Computed values

When intact adsorbed thiophene on Ru(0001) with one hcp-bound O atom per four top-layer Ru atoms (2×2 periodicity) (adsorption density 0.99 nm⁻²) is calculated with r2SCAN on r2SCAN+rVV10 geometries (remark: partly dissociated, with a bond stretched by over 18%; a bond of the surface opens), the Φ_(surface+adsorbate) is 4.51 eV. We ran r2SCAN on r2SCAN+rVV10 geometries on adsorbed atomic Cl on Mo(110)-(2×1) with 0.5 ML of O in threefold hollow sites (adsorption density 0.89 nm⁻²) and found that its Φ_(surface+adsorbate) is 5.15 eV.